Simulation summary

Formula, System, Method, Remark, "log10 of the forward rate constant (s⁻¹) at 25 °C, starting from the adsorbed reactant", "log10 of the forward rate constant (s⁻¹) at 250 °C, starting from the adsorbed reactant", "log10 of the forward rate constant (s⁻¹) at 600 °C, starting from the adsorbed reactant"
a-SiO2 with a free-OH surface coverage of 1.4 groups/nm², "etch step (*O)3Si(OH) + HF(g) + H2O(g) → (*O)3SiF + H2O(g) + H2O(g) (HF replacing OH, with H2O as the proton's relay), at the Si that starts bonded to O at 1.62, O at 1.63, O at 1.65 and O at 1.66 Å, whose 1.62 Å bond breaks, 1.45 nm² cell", transition-state theory on RPBE//r²SCAN+rVV10, "r2SCAN+rVV10 missed its lab check on barriers; one patch of a glass that a learned potential made; one site of one small amorphous model; the surface is metastable, as it has a lower form", -2.3, 3.5, 6.5